DFT results

When a Ga atom (neighbours O at 1.80, 1.81, 1.83 and 1.93 Å; nearest metal Ga at 2.85 Å; 1.8 Å from the defect) at an O vacancy (charge +2; the missing O was bonded to 2 Ga and 1 Zn; nearest metals Ga at 1.8 Å, Zn at 2.0 Å, Ga at 2.1 Å, Ga at 3.3 Å and Ga at 3.7 Å) in InGaZnO$_{4}$ in a low-density amorphous state at 5.53 g/cm³ is calculated with DFT (r2SCAN) (remark: not checked against measurements; a learned potential made the glass; without the cell's charged background, about 0.2 eV higher per unit of positive charge; with the core hole its sign may differ), the ΔE$_{B}$(Ga 1s, initial state) with respect to the pristine-film Ga average is 0.21 eV and the initial-state Ga 1s core-level shift (CLS) from the same atom's binding energy in the pristine structure is 0.68 eV. We ran r²SCAN+rVV10 on the reaction [C3H7O]* + HfCp(NMe2)3 → NMe2* + [C3H7O]Hf(C5H5)(NMe2)2 (HfCp(NMe2)3 = (cyclopentadienyl)tris(dimethylamido)hafnium) at a full inhibitor layer of isopropanol (bound by iPrOH → C3H7O* + ½ H2; 3.8 per nm²) on clean ruthenium (0001) surface (1.57 nm² cell) (remark: an unconfirmed saddle) and found that its Bader charge of the reacting Ru atom at the transition state is 0.01 e, its Bader charge of the reacting O atom at the transition state is -1.24 e, its Bader charge of the reacting Hf atom at the transition state is 2.44 e and its Bader charge of the reacting N atom at the transition state is -1.13 e. We ran r²SCAN+rVV10//rev-vdW-DF2 on the surface reaction C5H5* + O* → cyclo[CCHCHCHCH]* + OH* over Mo(111) (remark: not checked against measurements) and found that its energy of reaction with all species adsorbed separately is 0.50 eV. We ran r²SCAN ΔSCF on r²SCAN+rVV10 geometries on an N atom (in Cl2H2NSi; bonded to 2 H and Si; accepting an H bond from O, donating an H bond to O) of the adsorbed product of the step O-SiCl3* + NH3 → O-SiCl2(NH2)* + HCl (earlier: SiCl4 binds at O-H and loses Cl as HCl) on α-cristobalite SiO$_{2}$(101) with 4.9 Q³ silanols/nm² (coverage 0.61 per nm²) (remark: not checked against measurements; the product may have lower forms) and found that its N 1s XPS peak shift in binding energy, referenced to N with 3 bonded H neighbours in NH$_{3}$ vapour is -0.50 eV, its initial-state term of ΔE$_{B}$(N 1s) relative to N attached to 3 H in NH$_{3}$ gas is 1.30 eV and its final-state term of ΔBE(N 1s) vs. gas-phase NH$_{3}$ (reference N bonded to 3 H) is -1.80 eV. We ran HSE06 ΔSCF on r²SCAN+rVV10 geometries on a surface Hf atom (bonded to 3 O and 3 F, and to N of the adsorbate; 2.2 Å below the adsorbate-free surface's top heavy atom) beside intact adsorbed aniline on F-terminated m-HfO$_{2}$($\bar{1}$11) (18.3 F nm⁻²) (coverage 0.76 per nm²) (remark: its lab check passed, but had no case like this; the surface is metastable, as it has a lower form; its calibration, in a metal, may not carry over; a bond of the surface opens; less sure, as electrons probably drifted into a level that the hole pulls down; less sure for a transition metal in a compound) and found that its Hf 4f7/2 binding energy (referenced to the vacuum level of the adsorbate-free surface, calibrated to one measured line) is 24.56 eV. When the process ReOCl$_{3}$(g) + e⁻ → ReOCl$_{2}$(g) + Cl⁺(g) + 2e⁻ is calculated with r²SCAN-D4//ωB97X-D3(BJ) (remark: not checked against measurements), the thermochemical onset at 0 K is 16.36 eV. We ran r²SCAN molecular dynamics on the recoil ejection of Cl from the surface of (2×1)-reconstructed Si(100) surface with one H per dimer atom, to which 0.8 HCl per nm² are then added (kick along the outward normal to the Cl atom, which has 1 Cl-Si bond to the surface and is outermost, 1.18 nm² cell at 0 K, one trajectory after a recoil of 5.014 eV) and found that its local magnetic moment in the atomic spheres of the Cl at 10.17 fs is 0.00 Bohr magnetons, its local magnetic moment in the atomic spheres of the Cl at 22.44 fs is 0.00 Bohr magnetons, its local magnetic moment in the atomic spheres of the Cl at 35.64 fs is 0.00 Bohr magnetons, its local magnetic moment in the atomic spheres of the Cl at 53.24 fs is 0.32 Bohr magnetons and its local magnetic moment in the atomic spheres of the Cl at 77.44 fs is 0.44 Bohr magnetons. When a sodium atom occupying a silicon lattice site (Na$_{\mathrm{Si}}$) in β-trisilicon tetranitride (P6$_{3}$/m) is calculated with hybrid DFT (HSE06) (remark: this charge state isn't settled), the nearest-neighbor Na-N distance (charge state -2) is 2.20 Å, the displacement of Na from the lattice site in charge state -2 is 1.99 Å, the nearest-neighbor Na-N distance (charge state -3) is 2.05 Å and the displacement of Na from the lattice site in charge state -3 is 0.14 Å. We ran PBE0-D4//rev-vdW-DF2 on solid Ga(C3H9Sb)Cl3 (C3H9Sb has SMILES [CH3][Sb]([CH3])[CH3]) (molecular crystal, space group Pnma, 4 formula units per primitive cell) (remark: the same calculation in rev-vdW-DF2 missed its lab check on differences between like compounds) and found that its magnitude of the static lattice energy (vibrations neglected) is 131.1 kJ/mol, its subl. enthalpy (298 K) is 125.0 kJ/mol and its van der Waals (D4) contribution to the static-lattice sublimation energy is 96.7 kJ/mol. We ran DFT (r2SCAN) on rock salt-type Ga$_{0.75}$Sc$_{0.25}$N:In (8.33% of cations) (stress-free, one quasi-random Ga32Sc12In4N48 cell) (remark: not checked against measurements) and found that its unit-cell parameter a is 4.339 Å. When wurtzite-type AlN with zinc substituted on 8.33% and hafnium on 8.33% of the cation sites ((0001) film at -3% biaxial strain, one quasi-random Al40Zn4Hf4N48 cell, single domain) is calculated with DFT-PBEsol (remark: not checked against measurements), the piezoelectric constant e$_{33}$ is 1.31 C/m2, the piezoelectric constant e$_{31}$ is -0.85 C/m2, the piezoelectric constant e$_{15}$ is -0.57 C/m2 and the e31,f piezoelectric coefficient of a substrate-clamped film is -1.28 C/m2. We ran DFT (r2SCAN) on amorphous indium gallium oxide (In:Ga = 1:1 in atomic ratio) with interstitial fluorine (Fermi level at the conduction band minimum, against ½F2) (remark: a learned potential made the glass; not checked against measurements) and found that its site-to-site variation (standard deviation) of ΔH$_{f}$ for the defect with charge -1 is 0.15 eV.